Crystal	Case	Method	Remark	Result
amorphous Ga-Zn oxide (Ga:Zn = 2:1)	O atom (bonded to 1 Ga and 3 Zn; 2.80 Å from the defect) at interstitial H (charge -1; as H on metal; nearest metals Ga at 1.5 Å, Ga at 2.6 Å, Ga at 2.8 Å, Ga at 3.1 Å and Zn at 3.1 Å)	DFT-r2SCAN	such values missed their lab check; a learned potential made the glass; usually not the lowest form at this charge; includes a lasting rearrangement of the glass	nuclear quadrupole coupling constant C_Q of ¹⁷O 2.47 MHz; quadrupolar asymmetry parameter η$_{Q}$ 0.35
amorphous mixed oxide of indium, gallium and zinc in the atomic proportions 3:2:1	O atom (bonded to 3 In and 1 Ga; to 2 In and 1 Ga without the defect; 2.78 Å from the defect) at an O vacancy holding one H (charge -1; as H on metal; the missing O was bonded to 2 In, 1 Ga and 1 Zn; nearest metals Ga at 1.6 Å, In at 2.1 Å, In at 2.2 Å, Zn at 2.9 Å and Zn at 3.0 Å)	DFT-r2SCAN	such values missed their lab check; a learned potential made the glass; it may ionize in a larger cell; metals trap two of the electrons, and in HSE06 such forms are almost never as stable as charge +1; the sign means little, as η is near 1	nuclear quadrupole coupling constant C_Q of ¹⁷O -1.86 MHz; quadrupolar asymmetry parameter η$_{Q}$ 0.91
amorphous-phase Ga$_{2}$O$_{3}$	O atom (bonded to 3 Ga; 2.72 Å from the defect) at an O vacancy (charge +2; the missing O was bonded to 3 Ga; nearest metals Ga at 2.0 Å, Ga at 2.2 Å, Ga at 2.6 Å, Ga at 3.1 Å and Ga at 3.4 Å)	LAK on r2SCAN geometries	such values missed their lab check; a learned potential made the glass	nuclear quadrupole coupling constant C_Q of ¹⁷O 6.58 MHz
amorphous mixed oxide of indium, gallium and zinc in the atomic proportions 4:1:1	O atom (bonded to 3 In and 1 Ga; 3.18 Å from the defect) at interstitial H (charge -1; as a hydroxyl; nearest metals In at 2.6 Å, In at 2.7 Å, In at 2.8 Å, Zn at 3.2 Å and In at 3.2 Å)	HSE06 on r2SCAN geometries	such values missed their lab check; a learned potential made the glass; it may ionize in a larger cell; metals trap two of the electrons, and in HSE06 such forms are almost never as stable as charge +1	nuclear quadrupole coupling constant C_Q of ¹⁷O 2.42 MHz